DFT results

wurtz-stannite Cu₂HgSiSe₄, Hg-site Li by HSE06 -> transition level above valence band (0/-1) 0.04 eV, transition level below conduction band (0/-1) 1.01 eV
C15 CaPt₂, (110) facet, top layer CaPt, then Pt by r²SCAN -> work function 3.11 eV
Sr₂MoO₄ (Pbca), neutral vacant Sr site, Sr-rich conditions by r2SCAN+U -> formation energy 4.63 eV
Cd5OS4 (I-4m2), F on O's site, in the growth that favours it most by r2SCAN with HSE06 band edges -> formation energy with Fermi level in mid gap -0.75 eV
h-BN, neutral vacant N site, N-rich conditions by r2SCAN+rVV10 -> formation energy 8.11 eV
AgMg₂GaTe₄ (I4̄2m), (110) facet, top layer Te, then 2 Mg and, on the other side, top layer AgGaTe₂, then Te by r2SCAN+rVV10 -> mean surface energy 0.43 J/m², mean tensile surface stress averaged over directions 0.4 N/m
BaMn2P2 (I4/mmm), (101) surface, ending in half a plane of Ba over Mn, from the bulk band edges by r²SCAN -> ionization energy 2.28 eV
α-GaN, Ga-site Cd complexed with Ga-site Zn by HSE06 (remark: shallow levels aren't counted) -> highest stable charge 0 e, lowest stable charge -2 e